Computed values

Q: What does r²SCAN give for the (001) surface of Cu$_2$MgSiTeSe$_3$ in #8 (outermost layer half a layer of Cu, subsurface TeSe, from the bulk band edges)?
A: The electron affinity is 3.61 eV.

Task: estimate the HSE result for the (10-1) surface of CaBiCuS$_3$ in #11 (outermost layer Ca, subsurface S, from the bulk band edges).
Answer: electron affinity 1.92 eV

Q: What does r²SCAN give for the (100) surface of AgBi3O6 in P2/m (ending in half a plane of O over Bi, from the bulk band edges)?
A: The electron affinity is 4.83 eV.

Task: estimate the HSE result for the (10-10) surface of SrCu$_2$GeS$_4$ in #154 (outermost layer S, subsurface S and Sr, from the bulk band edges).
Answer: electron affinity 3.16 eV

Q: What does HSE give for the (11-26) surface of LiTaF$_6$ in #148 (outermost layer F, subsurface 2 F, from the bulk band edges)?
A: The electron affinity is 3.47 eV.

Q: What does r²SCAN give for the (112) surface of LiGdCl$_4$ in #88 (outermost layer Cl, subsurface 2 Cl, from the bulk band edges)?
A: The electron affinity is 4.54 eV.

Task: estimate the r²SCAN result for the (01-12) surface of Rb$_2$SrCr$_2$O$_8$ in #166 (outermost layer O, subsurface Rb, from the bulk band edges).
Answer: electron affinity 3.74 eV

Q: What does HSE give for the (100) surface of tetragonal Mg$_2$TiO$_4$ (outermost layer Mg$_3$TiO$_4$, subsurface 2 O and 2 Mg, from the bulk band edges)?
A: The electron affinity is 2.65 eV.

Q: What does r²SCAN give for the (10-10) surface of BaCaMgF$_6$ in #163 (outermost layer Ca (out of CaMg), subsurface 2 F, 2 F, Mg (out of CaMg) and 2 F, from the bulk band edges)?
A: The electron affinity is -0.10 eV.

Task: estimate the r²SCAN result for the (100) surface of MgSO4 in Pnma (ending in O over S and 3 O, from the bulk band edges).
Answer: electron affinity 3.79 eV

Task: estimate the r2SCAN+U result for the (11-23) surface of NdFe3(BO3)4 in R32 (ending in O over 2 O, O and Nd, from the bulk band edges) (remark: 4f levels left out).
Answer: electron affinity 4.31 eV

Q: What does HSE give for the (001) surface of antipolar orthorhombic ZrO$_2$ (outermost layer O, subsurface Zr, from the bulk band edges)?
A: The electron affinity is 3.25 eV.
When ZrO2 (phase not stated) is measured, the electron affinity is 2.5 eV.

Q: What does HSE give for the (110) surface of ZnIr$_2$S$_4$ in #227 (outermost layer S, subsurface Ir, from the bulk band edges)?
A: The electron affinity is 4.36 eV.

Task: estimate the HSE result for the (114) surface of CuGa3As2Se2 in P-4m2 (ending in CuGa3As2Se2 over CuGa3As2Se2, from the bulk band edges).
Answer: electron affinity 4.31 eV

Task: estimate the r²SCAN result for the (10-10) surface of T2-MgAl2C2 in P-3m1 (ending in half a plane of Mg over AlC, from the bulk band edges).
Answer: electron affinity 1.29 eV

Q: What does r2SCAN+rVV10 give for the (011) surface of CrH$_{16}$C$_8$O$_2$Br$_2$ in #2 (outermost layer H, subsurface 2 H, C, HC (out of H$_2$C), HC, half a layer of H, C, H, O, H (out of H$_2$C) and Br, from the bulk band edges)?
A: The electron affinity is 1.00 eV.